Calculated properties

1. Co2 Fe3 V3 (P-4m2, No. 115), +1% biaxial strain in the (001) plane: r2SCAN meta-GGA (remark: doubtful) net magnetization 1.10 Bohr magnetons per atom
2. Cl5 O4 Re2 (P1, No. 1), +1.5% biaxial strain in the (001) plane: r2SCAN meta-GGA net magnetization 0.09 Bohr magnetons per atom
3. Co2 Ru1 (P-3m1, No. 164), on the lattice of FeCo2: DFT (PBEsol) (remark: doubtful) net magnetization 0.73 Bohr magnetons per atom
4. Mg1 Mn5 S3 Se3 (P3m1, No. 156), -3% biaxial strain in the (10-10) plane: DFT (PBE) net magnetization 2.08 Bohr magnetons per atom
5. Ag1 Au2 Co1 Sn4 (P2/m, No. 10), -1% uniaxial strain along [010]: DFT (PBEsol) net magnetization 0.05 Bohr magnetons per atom
6. Ba3 Mn1 O9 Re2 (P63/mmc, No. 194): PBE+U net magnetization 0.00 Bohr magnetons per atom
7. B2 Ba1 Mn2 O6 (I4/mcm, No. 140): PBE+U net magnetization 0.00 Bohr magnetons per atom
8. F7 Rb2 V1 (Pmmn, No. 59): r2SCAN meta-GGA net magnetization 0.00 Bohr magnetons per atom
9. Co7 Ni1 (Pmm2, No. 25), +1.5% biaxial strain in the (001) plane, other dimensions held: r2SCAN meta-GGA net magnetization 1.64 Bohr magnetons per atom
10. Fe3 Li3 O8 Pd1 (R-3m, No. 166), -0.8% biaxial strain in the (0001) plane: DFT (PBEsol) net magnetization 0.97 Bohr magnetons per atom
11. Cr2 Mn1 S4 (C2/m, No. 12), +2.4% uniaxial strain along [010]: PW91+U net magnetization 0.14 Bohr magnetons per atom [experiment: unstrained Cr2 Mn1 S4 (spinel, Fd-3m): saturation moment per atom 0.171 μB (canted Yafet-Kittel spin structure)]
12. Cl6 Cs2 Ru1 (Fm-3m, No. 225): DFT (PBE) net magnetization 0.22 Bohr magnetons per atom